Simulation summary

| Crystal | Space group | Case | Method | Result |
|---|---|---|---|---|
| tetragonal ordered Mg0.5Zn0.5O | P4/mmm | uniaxial [110] strain of -2.4%, laterally clamped | PBE | energy relative to the unstrained cell 5.099 meV/atom; uniaxial stress, positive in tension -6.803 GPa |
| InGa3Sb4 | R3m | at 8 GPa | PET-OMat-S (machine-learned potential) | lowest optical phonon at the zone centre (negative if imaginary) 11.17 cm⁻¹ |
| orthorhombic Ti2LuCsO6 | Amm2 | at 6 GPa | PBEsol | electron effective mass 1.42 electron masses |
| Mn2CoNi | P2/m | +2.4% biaxial strain in the (001) plane, other dimensions held | PBEsol | calculated band gap 0.00 eV |
| hexagonal AlTi4GeC2 | P-6m2 | - | LDA | formation energy -0.84 eV per atom |
| trigonal ordered Ga0.5Al0.5N | P3m1 | +3.6% biaxial strain in (0001), no Poisson relaxation | PBE | energy relative to the unstrained cell 38.51 meV/atom; mean in-plane stress, positive in tension 14.42 GPa |
| SnO2 | - | atomically thin sheet | HSE06 | ionization energy 9.59 eV |
| tetragonal MoVC2 | P4/mmm | - | optB88-vdW | density of states within about 0.2 eV of the Fermi level 0.581 states/eV per atom; mean Fermi velocity 5.199 10⁵ m/s |